At the optB88-vdW on rev-vdW-DF2 geometries level, an ordered monolayer of the phosphonic acid C12H27O3P (R-PO(OH)2 → RPO3H* + ½ H2, R = dodecyl) on bare (100)-oriented copper surface (remark: not checked against measurements; a small difference, which magnifies errors; at one density or more, a proton has passed between the heads, so the equation gives their average form) shows a reaction energy ΔEr per molecule inserted into the monolayer (from 4.51 to 5.26 molecules/nm², negative if downhill) of -3.0 eV.
According to r2SCAN ΔSCF on r2SCAN+rVV10 geometries, a surface Ir atom (bonded to 9 Ir, and to O and C of the adsorbate; 1.3 Å below the adsorbate-free surface's top heavy atom) beside reacted CoCp(CO)2 (split into C6H5CoO (on Ir) and CO (on Ir)) on Ir(111) with one fcc-bound O atom per four top-layer Ir atoms (2×2 periodicity) (0.98 nm⁻² coverage) (remark: its lab check passed, but had no case like this; other products may be lower) has an Ir 4f7/2 binding energy (referenced to the Fermi level, calibrated to one measured line) of 60.47 eV, a binding energy offset of the iridium 4f7/2 photoemission peak from the substrate's own peak of -0.33 eV, an initial-state term of ΔEB(Ir 4f7/2) relative to the substrate line of -0.36 eV and a final-state (screening) contribution to the Ir 4f7/2 binding energy shift from the substrate line of 0.03 eV.
According to ωB97M-V/SMD//B3LYP-D4 with 12 explicit outer waters plus a DLPNO-CCSD(T) correction found without them, the reaction [NbO(OH)4(H2O)]⁻ + H2O2 ⇌ [NbO(O2)(OH)2(H2O)2]⁻ + H2O in aqueous solution (ligand, in any protonation state: peroxide) (remark: not checked against measurements, and ωB97M-V/SMD's mean absolute error on binding constants is 1.8 log units) has a log K value for the reaction at 25 °C of 10.3.
At the harmonic free energies on optB88-vdW//rev-vdW-DF2 level, PF3(ads) on Rh(111) (A = 1.01 nm²) (remark: rough, and ignores reactions) shows a θeq(200 °C, 10 Pa PF3) of 4.0 per nm², a θeq(300 °C, 10 Pa PF3) of 4.0 per nm² and a θeq(400 °C, 10 Pa PF3) of 4.0 per nm².
At the rev-vdW-DF2//r2SCAN+rVV10 level, the reaction NH2* + triazole → C2H2N3* + NH3 (triazole = 1,2,4-triazole) on amorphous Si3N4 with 4.3 NH2 and 4.3 NH per nm² (1.16 nm² cell) (remark: r2SCAN+rVV10 missed its lab check on barriers; a lower path may exist; its edge-sharing tetrahedra may be unusually reactive; one patch of a glass that a learned potential made; the slab has a lower form) shows a surface reaction barrier starting from the adsorbed state of 1.33 eV and a transition-state energy referenced to the reactants at infinite separation of 0.30 eV.
According to DFT-r2SCAN, an O atom (bonded to 2 Ga and 1 Zn; 2.99 Å from the defect) at interstitial H (charge +1; as a hydroxyl; nearest metals Zn at 2.3 Å, Ga at 2.4 Å, Ga at 2.7 Å, Zn at 2.9 Å and Zn at 3.1 Å) in amorphous In-Ga-Zn oxide (In:Ga:Zn = 1:1:2) (remark: not checked against measurements; a learned potential made the glass; includes a lasting rearrangement of the glass; without the cell's charged background, about 0.2 eV higher per unit of positive charge; with the core hole its sign may differ) has an initial-state O 1s binding energy relative to the average for oxygen in the defect-free film of 0.31 eV and a ΔEB(O 1s, initial state) with respect to the same site in the defect-free cell of 0.07 eV.
According to rev-vdW-DF2, the sublimation Zr2(NMe2)8(s) → Zr2(NMe2)8(g) (molecular crystal, space group C2/c, Z = 2 in the primitive cell, hypothetical structure based on the Hf analogue) (remark: this method missed its lab check on differences between like compounds; this functional's sublimation energies depend on the pseudopotentials) has a sublimation energy at 0 K without ZPE of 144.2 kJ/mol, an enthalpy of sublimation at 298 K of 141.3 kJ/mol, a negative of the intermolecular contribution to the lattice energy (−U_inter) of 147.7 kJ/mol and a negative of the intramolecular strain energy in the crystal of -3.5 kJ/mol.
At the LDA + Kubo-Greenwood on PBEsol geometries level, oxygen atoms inserted at random interstitial positions in TiSi [No. 62] (defect-to-lattice-site ratio 6.2:100, frozen ions, orientationally averaged) (remark: not checked against measurements; may be somewhat high, as the method gives the perfect crystal a resistivity too; the host has few or slow carriers, so it may be off severalfold) shows an electrical resistivity in the T → 0 limit of 163 micro-ohm cm and a residual electrical resistivity normalized by defect concentration of 26 μΩ cm per % of sites.
At the PBEsol on rescaled r2SCAN geometries level, a free-standing 1.17 nm thick (10-10) film of Ru [P63/mmc] (10 atomic layers, both faces Ru-terminated and cut 0.78 Å above the next layer, with 8.7 N atoms/nm² adsorbed in an ordered layer on the top face) (remark: functionals differ widely on its moments) shows a maximum magnetic moment per atomic site of 0.17 Bohr magnetons, a lowest signed atom-resolved magnetic moment (positive along the largest moment) of 0.00 Bohr magnetons and a signed sum of atomic magnetic moments in the 11-atom cell of 0.24 Bohr magnetons.
According to RPBE + Boltzmann transport with electron-phonon scattering, rock-salt YSb [Fm-3m] (remark: the same calculation in r2SCAN missed its lab check on Hall coefficients for a constant mean free path; without dispersion, so weakly bound layers or chains may lie too far apart) has an ordinary RH at 295 K (low-field limit, negative if electron-like) of 5.20 ×10⁻¹⁰ m³/C and a μ_Hall (T = 295 K, e-ph scattering only) of 22 cm² V⁻¹ s⁻¹.
According to transition-state theory on optB88-vdW//r2SCAN+rVV10, the reaction [C4H11O3Si]* + Mo(CO)6 → [C4H11O3Si]Mo(CO)5* + CO at a full inhibitor layer of butyltrihydroxysilane (bound by Si(nBu)(OH)3 + OH* → SiC4H11O3* + H2O; 3.6 per nm²), less one molecule per cell, on a-Al2O3 with an OH site density of 7.2 sites/nm² (1.11 nm² supercell, gas pressure 10 Pa) (remark: not checked against measurements; one patch of a glass that a learned potential made; the reference layer relaxed to a lower form; the slab has a lower form; with estimated vibrations) has a log10 of the net turnover frequency in s⁻¹ at 150 °C, neglecting competing reactions of -6.0, a log10 of the net turnover frequency in s⁻¹ at 250 °C, neglecting competing reactions of -4.8 and a log10 of the net turnover frequency in s⁻¹ at 350 °C, neglecting competing reactions of -4.0.
According to PBEsol ΔSCF on r2SCAN+rVV10 geometries, a C atom (in C2H5F4W; bonded to 3 H and C) of the adsorbed product of the step O-WF5* + BEt3 → O-WEtF4* + BEt2F (earlier: WF6 binds at O-H and loses F as HF) on α-cristobalite SiO2(101) with 4.9 Q³ silanols/nm² (0.61 nm⁻² coverage) (remark: not checked against measurements; the product may have lower forms) has a core-level C 1s binding-energy shift (relative to C bonded to 3 H and C in gaseous BEt3) of -0.20 eV.
According to B2GP-PLYP-D3(BJ)//ωB97X-D3(BJ), the gas-phase dissociative ionization e⁻ + GeHMeCl → GeMeCl + H⁺ + 2 e⁻ (remark: not checked against measurements) has a thermodynamic threshold (T = 0 K) of 15.37 eV.
At the harmonic transition-state theory on r2SCAN+rVV10//rev-vdW-DF2 level, H2_ads + F_ads -> HF_ads + H_ads on Al3Ta(110) (Al-terminated) (remark: the same calculation in rev-vdW-DF2 missed its lab check on barriers) shows a log10(kf/s⁻¹) at 200 °C, per site at unit coverages of -6.3, a log10(kf/s⁻¹) at 300 °C, per site at unit coverages of -3.4, a log10(kf/s⁻¹) at 400 °C, per site at unit coverages of -1.4 and a log10 of the backward rate constant in site⁻¹ s⁻¹ at 300 °C and unit coverages of 11.9.
According to DFT-r2SCAN, Cl occupying the oxygen site in amorphous 2:1:1 In-Ga-Zn oxide (charge +1, as a chloride ion, with Cl bonded to Zn at 2.48 Å, In at 2.54 Å, In at 2.58 Å, Zn at 2.70 Å) (remark: a learned potential made the glass) has a harmonic wavenumber of the highest localised defect vibration (host immobilised) of 268 1/cm and a net charge on that Cl (Bader partitioning) of -0.64 e.
According to RPBE, tantalum replacing ruthenium at a Σ5 (310)[001] symmetrical tilt boundary in CsCl-structured RuAl (GB solute coverage = 1.18 atoms nm⁻²) (remark: not checked against measurements) has a minimum E_seg with respect to an equivalent bulk RuAl site (negative if bound) of -1.31 eV.
At the r2SCAN-D4//ωB97X-D3(BJ) level, dissociative electron ionisation of an isolated SiH2FBr molecule giving neutral SiH2F, Br⁺ and 2 outgoing electrons (remark: not checked against measurements) shows a thermodynamic threshold (T = 0 K) of 15.88 eV.
According to DFT-r2SCAN, a near-interface Ge vacancy in SiO2/Si0.75Ge0.25(001) (Si0.75Ge0.25 pseudomorphic to Si) (7.7 Å deep in Si0.75Ge0.25 from interface 1, site coordinated by 1 Ge and 3 Si) (remark: one site in one model; not converged with the cell's size; the same calculation in HSE06 missed its lab check) has an effective correlation energy U (negative for negative-U behavior), charge state 0 of 0.33 eV, an effective correlation energy U (negative for negative-U behavior), charge state -1 of 0.26 eV and an effective correlation energy U (negative for negative-U behavior), charge state -2 of 0.78 eV.
At the r2SCAN-D4/SMD//B3LYP-D4 level, the splitting of the silicon model compound SiH2(OH)-Si(SiH3)3 at the Si-Si bond by HF in water (3 extra explicit H2O, [etchant] = 1 M, associative pathway) (remark: this method missed its lab check; the change with temperature is unreliable) shows a per-bond log10 TST rate (rate in s⁻¹) for 1 M etchant at T = 80 °C of 4.0.
At the scalar-relativistic ωB97M-V level, an isolated pair of neutral Se and Br atoms (lowest electronic state found, head-on collision, by centre-of-mass energy) (remark: not checked against measurements) shows a distance of closest approach r0 at E = 1000 eV of 0.613 Å and a distance of closest approach r0 at E = 3000 eV of 0.4272 Å.
According to optB88-vdW//rev-vdW-DF2, the surface reaction CH2C(O)CHC(CH)O(ads) + O(ads) → CH2C(O)CHC(C)O(ads) + OH(ads) on Mo(111) (remark: not checked against measurements) has an energy change of the surface reaction, each species adsorbed on its own of -0.04 eV.
According to LAK on r2SCAN geometries, a metal with a share of the trapped electrons at an O vacancy holding one H (charge -1; with two electrons trapped on metals) in In-Ga-Zn oxide (amorphous, 1:4:1 metal atomic ratio) (remark: such values missed their lab check; a learned potential made the glass; some sites may ionize in a larger cell; some sites include a lasting rearrangement of the glass; most sites are probably less stable than at charge +1) has an average magnitude of C_Q(⁷¹Ga) over 7 such Ga sites of 23.7 MHz, an absolute ⁷¹Ga C_Q (lowest of 7 sites where that metal is Ga) of 12.8 MHz, a highest gallium-71 quadrupolar coupling magnitude C_Q across 7 sites where the atom is gallium of 44.3 MHz and a standard deviation (1σ) of the magnitude of the ⁷¹Ga quadrupolar coupling constant C_Q over 7 sites where that atom is Ga of 10.6 MHz.
At the DFT-r2SCAN level, the 12 O atoms (those within 4 Å of the defect) at an O vacancy holding one H (charge +1; as H on metal; the missing O was bonded to 3 In and 1 Zn; nearest metals Zn at 1.8 Å, In at 2.2 Å, In at 2.3 Å, In at 2.5 Å and Zn at 3.0 Å) in amorphous-phase InGaZnO4 (remark: not checked against measurements; a learned potential made the glass; without the cell's charged background, about 0.2 eV higher per unit of positive charge) shows a mean initial-state chemical shift in O 1s binding energy with respect to the same sites in the defect-free host of 0.20 eV.
According to DFT-HSE06, interstitial H in amorphous In-Ga-Zn oxide (In:Ga:Zn = 2:2:1) (remark: a learned potential made the glass; not checked against measurements; the RPA puts such levels lower in energy) has an inter-sample SD of the (+1/-1) defect transition level from each charge state's minimum-energy site (non-hydride configurations excluded at q = -1) of 0.11 eV.